Calculations on acetic acid adsorbed on bare Pt(111) surface (1.07 nm² cell) with transition-state theory on optB88-vdW//r²SCAN+rVV10 (remark: not checked against measurements; its electronic state is in doubt) yield a Arrhenius activation energy of molecular desorption (250 °C) of 0.62 eV, a log10 of the rate constant of molecular desorption in s⁻¹ (150 °C) of 9.1, a log10 of the rate constant of molecular desorption in s⁻¹ (250 °C) of 10.5, a log10 of the rate constant of molecular desorption in s⁻¹ (350 °C) of 11.5 and a log10 of the rate constant of molecular desorption in s⁻¹ (450 °C) of 12.1. Calculations on MoOCl4 adsorbed on a full inhibitor layer of (dimethylamino)trimethylsilane (bound by SiMe3(NMe2) → SiC5H14N* + ½ H2; 2.0 per nm²), less one molecule per cell, on bare Mo(110) surface (1.54 nm² cell) with transition-state theory on r²SCAN+rVV10 (remark: not checked against measurements; with estimated vibrations) yield a Arrhenius activation energy of molecular desorption (400 °C) of 7.09 eV, a log10 of the prefactor of molecular desorption in s⁻¹ (400 °C) of 17.6, a log10 of the rate constant of molecular desorption in s⁻¹ (250 °C) of -50.8, a log10 of the rate constant of molecular desorption in s⁻¹ (400 °C) of -35.5 and a log10 of the rate constant of molecular desorption in s⁻¹ (550 °C) of -25.9. Calculations on pentakis(dimethylamido)tantalum adsorbed on a full inhibitor layer of bis(dimethylamino)dimethylsilane (bound by SiMe2(NMe2)2 + H* → SiC4H12N* + C2H7N; 2.1 per nm²), less one molecule per cell, on non-crystalline SiO2 with 4.1 surface OH groups per square nanometer (1.45 nm² cell) with transition-state theory on ωB97M-V//r²SCAN+rVV10 (remark: not checked against measurements; one patch of a glass that a learned potential made; the reference layer relaxed to a lower form; the slab has a lower form; with estimated vibrations) yield a Arrhenius activation energy of molecular desorption (250 °C) of 0.85 eV, a log10 of the rate constant of molecular desorption in s⁻¹ (150 °C) of 9.5, a log10 of the rate constant of molecular desorption in s⁻¹ (250 °C) of 11.4 and a log10 of the rate constant of molecular desorption in s⁻¹ (350 °C) of 12.7. With transition-state theory on rev-vdW-DF2//r²SCAN+rVV10, we obtain for MoF6 adsorbed on a full inhibitor layer of ethanol (bound by EtOH → C2H5O* + ½ H2; 6.7 per nm²), less one molecule per cell, on TiN (100), bare (1.78 nm² cell) (remark: not checked against measurements; with estimated vibrations) a Arrhenius activation energy of molecular desorption (400 °C) of 3.17 eV, a log10 of the rate constant of molecular desorption in s⁻¹ (250 °C) of -12.8, a log10 of the rate constant of molecular desorption in s⁻¹ (400 °C) of -6.0 and a log10 of the rate constant of molecular desorption in s⁻¹ (550 °C) of -1.7. Calculations on MoF6 adsorbed on clean, unfunctionalized surface of amorphous Al2O3 (1.11 nm² cell) with transition-state theory on ωB97M-V//r²SCAN+rVV10 (remark: not checked against measurements; one patch of a glass that a learned potential made; the adsorbed molecule has a nearly broken bond) yield a Arrhenius activation energy of molecular desorption (250 °C) of 2.41 eV, a log10 of the rate constant of molecular desorption in s⁻¹ (150 °C) of -10.8, a log10 of the rate constant of molecular desorption in s⁻¹ (250 °C) of -5.3, a log10 of the rate constant of molecular desorption in s⁻¹ (350 °C) of -1.5 and a log10 of the rate constant of molecular desorption in s⁻¹ (450 °C) of 1.1. With transition-state theory on optB88-vdW//r²SCAN+rVV10, we obtain for bis(cyclopentadienyl)dimethylhafnium adsorbed on a full inhibitor layer of acetylacetone (enol) (bound by Hacac + NH2* → C5H7O2* + NH3; 3.4 per nm²), less one molecule per cell, on amorphous Si3N4 with 4.3×10¹⁴ cm⁻² NH2 and 4.3×10¹⁴ cm⁻² NH (1.16 nm² cell) (remark: not checked against measurements; one patch of a glass that a learned potential made; the slab has a lower form; with estimated vibrations) a Arrhenius activation energy of molecular desorption (250 °C) of 0.92 eV, a log10 of the rate constant of molecular desorption in s⁻¹ (150 °C) of 6.8, a log10 of the rate constant of molecular desorption in s⁻¹ (250 °C) of 8.9 and a log10 of the rate constant of molecular desorption in s⁻¹ (350 °C) of 10.4. With transition-state theory on r²SCAN+rVV10, we obtain for butanethiol adsorbed on Ru(0001) at full monolayer H* coverage on fcc sites (1.01 nm² cell) (remark: not checked against measurements) a Arrhenius activation energy of molecular desorption (250 °C) of 0.55 eV, a log10 of the prefactor of molecular desorption in s⁻¹ (250 °C) of 16.9, a log10 of the rate constant of molecular desorption in s⁻¹ (150 °C) of 10.3, a log10 of the rate constant of molecular desorption in s⁻¹ (250 °C) of 11.6, a log10 of the rate constant of molecular desorption in s⁻¹ (350 °C) of 12.4 and a log10 of the rate constant of molecular desorption in s⁻¹ (450 °C) of 13.0. Calculations on butylsilane adsorbed on bare W(110) surface (1.13 nm² cell) with transition-state theory on optB88-vdW//r²SCAN+rVV10 (remark: not checked against measurements) yield a Arrhenius activation energy of molecular desorption (250 °C) of 2.86 eV, a log10 of the rate constant of molecular desorption in s⁻¹ (150 °C) of -15.4, a log10 of the rate constant of molecular desorption in s⁻¹ (250 °C) of -8.9, a log10 of the rate constant of molecular desorption in s⁻¹ (350 °C) of -4.5 and a log10 of the rate constant of molecular desorption in s⁻¹ (450 °C) of -1.3. With transition-state theory on rev-vdW-DF2//r²SCAN+rVV10, we obtain for 1,2-ethanedithiol adsorbed on bare Cu(111) surface (0.88 nm² cell) (remark: this method missed its lab check on desorption) a Arrhenius activation energy of molecular desorption (250 °C) of 0.85 eV, a log10 of the rate constant of molecular desorption in s⁻¹ (150 °C) of 7.0, a log10 of the rate constant of molecular desorption in s⁻¹ (250 °C) of 9.0, a log10 of the rate constant of molecular desorption in s⁻¹ (350 °C) of 10.3 and a log10 of the rate constant of molecular desorption in s⁻¹ (450 °C) of 11.2. Calculations on MoO2Cl2 adsorbed on bare cubic TaN(100), distorted (1.54 nm² cell) with transition-state theory on rev-vdW-DF2//r²SCAN+rVV10 (remark: not checked against measurements; its electronic state is in doubt; the ideal slab's distortion is peculiar to this cell) yield a Arrhenius activation energy of molecular desorption (250 °C) of 5.71 eV, a log10 of the rate constant of molecular desorption in s⁻¹ (150 °C) of -48.5, a log10 of the rate constant of molecular desorption in s⁻¹ (250 °C) of -35.4, a log10 of the rate constant of molecular desorption in s⁻¹ (350 °C) of -26.6 and a log10 of the rate constant of molecular desorption in s⁻¹ (450 °C) of -20.3. Calculations on (ethylcyclopentadienyl)(pyrrolyl)ruthenium adsorbed on bare C54 TiSi2(001) surface (1.57 nm² cell) with transition-state theory on rev-vdW-DF2//r²SCAN+rVV10 (remark: not checked against measurements; the adsorbed molecule has a nearly broken bond; the slab has a lower form) yield a Arrhenius activation energy of molecular desorption (250 °C) of 4.11 eV, a log10 of the rate constant of molecular desorption in s⁻¹ (150 °C) of -30.4, a log10 of the rate constant of molecular desorption in s⁻¹ (250 °C) of -21.0, a log10 of the rate constant of molecular desorption in s⁻¹ (350 °C) of -14.7 and a log10 of the rate constant of molecular desorption in s⁻¹ (450 °C) of -10.1. With transition-state theory on HSE06-D3(BJ)//r²SCAN+rVV10, we obtain for dimethylbis(methylcyclopentadienyl)hafnium adsorbed on a full inhibitor layer of bis(dimethylamino)dimethylsilane (bound by SiMe2(NMe2)2 + H* → SiC4H12N* + C2H7N; 1.7 per nm²) on non-crystalline HfO2 with 6.7 surface OH groups per square nanometer (1.19 nm² cell) (remark: not checked against measurements; crowded by its periodic images; one patch of a glass that a learned potential made; with estimated vibrations) a Arrhenius activation energy of molecular desorption (250 °C) of 0.71 eV, a log10 of the rate constant of molecular desorption in s⁻¹ (150 °C) of 9.9, a log10 of the rate constant of molecular desorption in s⁻¹ (250 °C) of 11.6 and a log10 of the rate constant of molecular desorption in s⁻¹ (350 °C) of 12.6. Calculations on H2O adsorbed on a full inhibitor layer of butylphosphonic acid (bound by BuPO3H2 + OH* → PC4H10O3* + H2O; 4.7 per nm²) on non-crystalline Ta2O5 with 4.7 surface OH groups per square nanometer (1.27 nm² cell) with transition-state theory on HSE06-D3(BJ)//r²SCAN+rVV10 (remark: r2SCAN+rVV10 missed its lab check on layers' densities and losses; one patch of a glass that a learned potential made; the reference surface relaxed to a lower form; the slab has a lower form) yield a Arrhenius activation energy of molecular desorption (250 °C) of 0.45 eV, a log10 of the rate constant of molecular desorption in s⁻¹ (150 °C) of 10.5, a log10 of the rate constant of molecular desorption in s⁻¹ (250 °C) of 11.6, a log10 of the rate constant of molecular desorption in s⁻¹ (350 °C) of 12.3 and a log10 of the rate constant of molecular desorption in s⁻¹ (450 °C) of 12.7. Calculations on MoO2Cl2 adsorbed on a full inhibitor layer of ethanol (bound by EtOH → C2H5O* + ½ H2; 5.4 per nm²) on bare Co(0001) (1.47 nm² cell) with transition-state theory on rev-vdW-DF2//r²SCAN+rVV10 (remark: not checked against measurements; it binds more strongly between the inhibitors; rates may be too high at low temperature; the adsorbed precursor is ionized, so this holds only at about one per cell; with estimated vibrations) yield a Arrhenius activation energy of molecular desorption (400 °C) of 0.54 eV, a log10 of the rate constant of molecular desorption in s⁻¹ (250 °C) of 11.2, a log10 of the rate constant of molecular desorption in s⁻¹ (400 °C) of 12.4 and a log10 of the rate constant of molecular desorption in s⁻¹ (550 °C) of 13.1. Calculations on bis(ethylcyclopentadienyl)ruthenium adsorbed on a full inhibitor layer of trimethoxy(propyl)silane (bound by Si(nPr)(OMe)3 + H* → SiC5H13O2* + CH4O; 2.3 per nm²), less one molecule per cell, on hydroxylated monoclinic ZrO2(-111), with 4.5 bridging OH per nm² (1.33 nm² cell) with transition-state theory on rev-vdW-DF2//r²SCAN+rVV10 (remark: not checked against measurements; with estimated vibrations) yield a Arrhenius activation energy of molecular desorption (250 °C) of 0.91 eV, a log10 of the rate constant of molecular desorption in s⁻¹ (150 °C) of 7.4, a log10 of the rate constant of molecular desorption in s⁻¹ (250 °C) of 9.5 and a log10 of the rate constant of molecular desorption in s⁻¹ (350 °C) of 10.9.